Computed values

GaB$_2$N$_3$(100) surface [No. 44], 5.4 Å film; r2SCAN; VBM depth below vacuum 6.03 eV
ordered MoS$_{1.5}$Se$_{0.5}$ [No. 11], atomically thin sheet, 2 layers; rev-vdW-DF2; VBM depth below vacuum 5.26 eV